Computed values

When a (1 1 0)-oriented surface of tetragonal MnSi₂ (manganese silicide) [#139] is calculated with DFT-PBEsol, the workfunction is 4.6 eV. When orthorhombic CsNa₂TlHfO₄ [#46] is calculated with r²SCAN+rVV10, the formation energy per atom is -2.1 eV per atom. When tetragonal PbNi₃O₄ (lead nickel oxide) [#129] is calculated with r²SCAN+U, the formation energy per atom is -1.1 eV per atom. When CuMgWMoO8 [P-1] is calculated with DFT-HSE06, the calculated Eg (direct) is 3.28 eV. We ran HSEsol on triclinic TcSn₁₅Ge₃₁Si₁₆O [#1] (remark: the magnetic order is undecided) and found that its net magnetization is 0.0 Bohr magnetons per atom. When Ca6Mg2As2Te5 [R-3m] is calculated with r²SCAN+rVV10, the elastic shear modulus is 31 GPa and the modulus of elasticity in tension is 76 GPa. We ran r²SCAN+rVV10 on BiMgSbO6 [P42nm] and found that its B0 is 167 GPa. We ran revTPSS on monoclinic Sc₄Zr₂Nb₄GeC₈ [#10] and found that its crystallographic density Dx is 5.76 g/cm^3 and its DOS(EF) is 0.51 per eV per atom. When Li17MnN6 [Pmm2] is calculated with DFT-r2SCAN (remark: the magnetic order is undecided), the maximum local magnetic moment is 3.54 Bohr magnetons, the μ_0M_s is 0.18 T, the magnitude of the spin polarization at the Fermi level is 63 % and the E(lowest non-FM order) − E(FM) is 1 meV per magnetic atom. We ran DFT-r2SCAN on tetragonal Fe₂CoAu intermetallic [#129] (remark: the magnetic order is undecided) and found that its maximum local magnetic moment is 3.15 Bohr magnetons, its μ_0M_s is 1.73 T, its magnitude of the spin polarization at the Fermi level is 59 % and its E(lowest non-FM order) − E(FM) is 2 meV per magnetic atom. When Pd3Pb3Bi4 [Cmcm] is calculated with r²SCAN+rVV10, the volume per atom is 26 Å³/atom. We ran r²SCAN+U on a neutral missing nickel atom (v_Ni) in triclinic Ni₁₃MnO₁₄ (nickel manganese oxide) [#2] and found that its change in net magnetic moment per vacancy is 0.00 Bohr magnetons.